DFT results

| Formula | Symmetry | Case | Method | Remark | Mean radial shift ⟨Δr⟩ of the defect's first neighbours (negative if inward) [Å] | Maximum host-atom displacement [Å] |
|---|---|---|---|---|---|---|
| Ni2PdIrSi2 | P4mm, #99 | Pd_Si⁰ center (next to 1 Ir, 4 Ni and 4 Pd), 24-atom simulation cell | DFT (r2SCAN) | - | 0.117 | 0.258 |
| Cu4TiHf2Si4 | C2/m, #12 | V_Cu⁰ center, 33-atom simulation cell | DFT (r2SCAN) | - | -0.091 | 0.147 |
| HfTiFeIr | F-43m | neutral Hf-on-Ir antisite, 32-atom cell | DFT (PBEsol) | - | 0.052 | 0.055 |
| AgSbTe2 | P-3m1, #164 | Ag_Sb⁰ center (site 1 of 2), 36-atom simulation cell | DFT (r2SCAN) | - | -0.070 | 0.124 |
| Rh8Sr3B6 | Fmmm, #69 | V_Rh⁰ center (site 3 of 3), 34-atom simulation cell | DFT (r2SCAN) | - | -0.016 | 0.051 |
| Cu2UAs2 | P-3m1, #164 | As_Cu⁰ center, 30-atom simulation cell | DFT (PBEsol) | - | 0.170 | 0.238 |
| GaIrBaO6 | P312, #149 | V_O⁰ center, 27-atom simulation cell | DFT (r2SCAN) | - | 0.289 | 0.457 |
| HfAg2Cs2Se4 | C222, #21 | V_Cs⁰ center, 36-atom simulation cell | DFT (r2SCAN) | - | -0.041 | 0.338 |
| Zn4TiZr | F-43m, #216 | V_Zr⁰ center, 24-atom simulation cell | DFT (r2SCAN) | - | -0.009 | 0.041 |
| MgSc2MoO6 | R3 | neutral Mg-on-Sc antisite (site 1 of 2), 40-atom cell | DFT (r2SCAN) | - | 0.007 | 0.059 |
| YSc2ZrSb2 | I4mm | neutral Sb vacancy (next to 4 Sc, 4 Y and 1 Zr), 30-atom cell | DFT (r2SCAN) | - | -0.030 | 0.085 |
| Al7P3As4 | R3m, #160 | Al_As⁰ center (site 2 of 4), 56-atom simulation cell | DFT (r2SCAN) | - | 0.118 | 0.170 |
| LaBa5O6 | C2/m, #12 | V_O⁰ center (site 1 of 2), 36-atom simulation cell | DFT (r2SCAN) | - | 0.087 | 0.121 |
| GaInAsSb | Pmm2, #25 | V_As⁰ center (site 1 of 3), 24-atom simulation cell | DFT (r2SCAN) | - | -0.134 | 0.977 |
| InPdSr | P-6m2, #187 | V_Pd⁰ center, 36-atom simulation cell | DFT (r2SCAN) | - | -0.053 | 0.053 |
| Al12Mo2NbTi | I4/mmm, #139 | V_Mo⁰ center, 32-atom simulation cell | DFT (r2SCAN) | - | -0.029 | 0.103 |
| Hf4SSe4Te3 | P1, #1 | V_Hf⁰ center (next to 2 S and 4 Se), 24-atom simulation cell | r2SCAN+D3(BJ) | doubtful: the cell, or its vacuum, may be too small for this result | 0.110 | 0.692 |
| BeK4As2 | R-3m, #166 | V_K⁰ center (4-fold site), 49-atom simulation cell | DFT (r2SCAN) | - | 0.269 | 0.482 |
| Rh2SrP2 | P3_221, #154 | V_Rh⁰ center (site 1 of 2), 30-atom simulation cell | DFT (r2SCAN) | - | 0.080 | 0.145 |
| PbSr4O5 | I4, #79 | Pb_Sr⁰ center, 30-atom simulation cell | hybrid DFT (HSE06) | - | 0.066 | 0.183 |
| ZnMg2O3 | Ama2, #40 | V_O⁰ center (site 1 of 3), 24-atom simulation cell | DFT (r2SCAN) | - | -0.096 | 0.310 |
| PtSn3S4Se4 | P1, #1 | V_S⁰ center (site 2 of 4), 24-atom simulation cell | r2SCAN+D3(BJ) | - | 0.107 | 0.242 |
| TiHf2Se3Te3 | P3m1, #156 | V_Te⁰ center (site 1 of 3), 36-atom simulation cell | r2SCAN+D3(BJ) | - | -0.023 | 0.046 |
| Sn3Ge13 | Cm, #8 | V_Ge⁰ center (site 4 of 13), 48-atom simulation cell | DFT (r2SCAN) | - | -0.532 | 2.090 |